Computed values

bare TiN(100), reaction MoCl5 → MoCl4* + Cl* at a full inhibitor layer of phenylphosphonic acid (bound by PhPO3H2 → PC6H6O3* + ½ H2; 4.5 per nm²), 1.78 nm² cell / optB88-vdW//r2SCAN+rVV10 (remark: not checked against measurements; the top may be a constrained point on the way into the layer) / transition-state energy relative to the separated reactants -0.04 eV / change in transition-state energy on inhibition, inhibited minus uninhibited, most favourable site on each surface 5.03 eV
amorphous HfO2 with 6.7 OH per nm², MoCl5 adsorbed on a full inhibitor layer of acetylacetone (enol) (bound by Hacac + OH* → C5H7O2* + H2O; 3.3 per nm²), 1.19 nm² cell, gas at 10 Pa / transition-state theory on optB88-vdW//r2SCAN+rVV10 (remark: not checked against measurements; an electron may have moved between the precursor and the surface; one patch of a glass that a learned potential made; the adsorbed precursor is ionized, so this holds only at about one per cell; with estimated vibrations) / log10 of the equilibrium fractional coverage by the intact molecule at 400 °C, ignoring reactions -5.1